Computed values

[LDA] InGa2N2As in P3m1, neutral N vacancy (next to 4 Ga), 48-atom cell (remark: doubtful): net spin moment of the cell = 0.000 μB, largest spin moment on one atom = 0.000 μB
[r2SCAN] monoclinic GaPt3Fe(010) in C2/c, #15, film 7.2 angstroms in thickness: net moment = 0.9 μB/atom